Formula; Case; Theory; Remark; Result
a-InZnO (In:Zn = 1:2); "O atom (bonded to 1 In and 3 Zn; 2.65 Å from the defect) at an O vacancy holding one H (charge -1; as H on metal; the missing O was bonded to 5 Zn; nearest metals Zn at 1.8 Å, Zn at 1.9 Å, Zn at 2.1 Å, Zn at 2.2 Å and Zn at 2.3 Å)"; LAK on r2SCAN geometries; "such values missed their lab check; a learned potential made the glass; it may ionize in a larger cell; metals trap two of the electrons, and in HSE06 such forms are almost never as stable as charge +1"; quadrupole coupling C_Q of ¹⁷O 1.84 MHz
amorphous InGaZnO_x (In/Ga/Zn molar ratio 5/1/6); "O atom (of a hydroxyl; neighbours Zn at 2.01 Å (which has 4 O), In at 2.21 Å (6 O), In at 2.22 Å (6 O); H at 0.984 Å; 0.98 Å from the defect) at interstitial H (charge +1; as a hydroxyl; nearest metals Zn at 2.4 Å, Ga at 2.5 Å, In at 2.7 Å, In at 2.7 Å and In at 3.0 Å)"; LAK on r2SCAN geometries; "such values missed their lab check; a learned potential made the glass; includes a lasting rearrangement of the glass"; "quadrupole coupling C_Q of ¹⁷O -5.51 MHz; field-gradient asymmetry η 0.08"
amorphous In-Ga-Zn oxide (In:Ga:Zn = 2:1:3); "O atom (bonded to 1 In and 3 Zn; 3.55 Å from the defect) at an O vacancy (charge +2; the missing O was bonded to 1 In, 1 Ga and 2 Zn; nearest metals Zn at 2.1 Å, Zn at 2.3 Å, In at 2.4 Å, Ga at 2.4 Å and Zn at 3.3 Å)"; HSE06 on r2SCAN geometries; "such values missed their lab check; a learned potential made the glass"; quadrupole coupling C_Q of ¹⁷O -3.24 MHz
a-GaZnO (Ga:Zn = 5:1); O atom (bonded to 3 Ga at 1.84 to 1.98 Å), pristine, quenched model 4; HSE06 on r2SCAN geometries; "such values missed their lab check; a learned potential made the glass"; quadrupole coupling C_Q of ¹⁷O 5.60 MHz
amorphous InGaZnO_x (In/Ga/Zn molar ratio 1/2/1); "O atom (bonded to 2 In and 1 Ga; 2.10 Å from the defect) at interstitial H (charge -1; as a hydroxyl; nearest metals Ga at 2.5 Å, Ga at 2.5 Å, Ga at 2.8 Å, In at 2.8 Å and In at 3.0 Å)"; HSE06 on r2SCAN geometries; "such values missed their lab check; a learned potential made the glass; it may ionize in a larger cell; metals trap two of the electrons, and in HSE06 such forms are almost never as stable as charge +1; includes a lasting rearrangement of the glass; the sign means little, as η is near 1"; quadrupole coupling C_Q of ¹⁷O 5.20 MHz
amorphous In-Ga-Zn oxide (In:Ga:Zn = 5:1:3); "O atom (bonded to 2 In, 1 Ga and 1 Zn; 3.72 Å from the defect) at an O vacancy (charge +2; the missing O was bonded to 2 In and 2 Zn; nearest metals In at 2.3 Å, In at 2.5 Å, Zn at 2.5 Å, Zn at 2.7 Å and Zn at 2.8 Å)"; LAK on r2SCAN geometries; "such values missed their lab check; a learned potential made the glass; includes a lasting rearrangement of the glass; the sign means little, as η is near 1"; quadrupole coupling C_Q of ¹⁷O 0.97 MHz
a-InZnO (In:Zn = 5:1); "O atom (bonded to 4 In; 2.91 Å from the defect) at an O vacancy (charge 0; the missing O was bonded to 3 In; nearest metals In at 2.3 Å, In at 2.3 Å, In at 2.4 Å, In at 2.8 Å and In at 3.2 Å)"; LAK on r2SCAN geometries; "such values missed their lab check; a learned potential made the glass"; quadrupole coupling C_Q of ¹⁷O 2.40 MHz
amorphous InGaZnO_x (In/Ga/Zn molar ratio 10/1/1); "O atom (bonded to 3 In and 1 Zn; 3.51 Å from the defect) at interstitial H (charge -1; as a hydroxyl; nearest metals Ga at 2.7 Å, Zn at 2.7 Å, In at 2.8 Å, In at 3.0 Å and In at 3.2 Å)"; LAK on r2SCAN geometries; "such values missed their lab check; a learned potential made the glass; it may ionize in a larger cell; metals trap two of the electrons, and in HSE06 such forms are almost never as stable as charge +1; includes a lasting rearrangement of the glass"; quadrupole coupling C_Q of ¹⁷O -1.41 MHz